We ran r2SCAN meta-GGA on tetragonal Rh4Cu2P3 (space group I4/mmm, No. 139) and found that its heat of formation is -0.6 eV/atom.
We ran r2SCAN+rVV10 on monoclinic Ni3IrTa2Te4 (space group P21/m, No. 11) and found that its heat of formation is -0.4 eV/atom.
When YbUTa3Ge4 (space group P21) (no spin) is calculated with r2SCAN meta-GGA, the heat of formation is -0.5 eV/atom.
When tetragonal MoOCl4 (molybdenum oxytetrachloride) (space group I4, No. 79) (without spin polarization) is calculated with r2SCAN+U+rVV10, the heat of formation is -1.1 eV/atom. Experiment gives MoOCl4 (phase not stated) a formation enthalpy of -153 kcal/mol (298 K).